* TbNi2Ga [Pmma]: DFT (PBE) modulus of elasticity in shear 47.3 GPa, Young's modulus (Y) 122 GPa
* Gd2ZnSb4 [I-4m2]: r2SCAN meta-GGA modulus of elasticity in shear 31 GPa, Young's modulus (Y) 79 GPa
* tetragonal thallium monosulfide [I4/mcm]: r2SCAN+rVV10 modulus of elasticity in shear 15 GPa, Young's modulus (Y) 40 GPa
* HoNbRu$_{4}$Ge$_{2}$ [I4$_{1}$/amd]: DFT (PBE) modulus of elasticity in shear 83 GPa, Young's modulus (Y) 218 GPa
* ScRh$_{3}$C [Pm$\bar{3}$m]: r2SCAN meta-GGA modulus of elasticity in shear 95 GPa, Young's modulus (Y) 250 GPa
* NaB$_{2}$H$_{7}$ [C2]: r2SCAN meta-GGA modulus of elasticity in shear 7.8 GPa, Young's modulus (Y) 20 GPa
* Ni$_{2}$BeGaGe [P3m1]: r2SCAN meta-GGA modulus of elasticity in shear 81 GPa, Young's modulus (Y) 206 GPa
* Mg$_{2}$Be$_{3}$Si [P6$_{3}$/mmc]: r2SCAN meta-GGA modulus of elasticity in shear 52 GPa, Young's modulus (Y) 129 GPa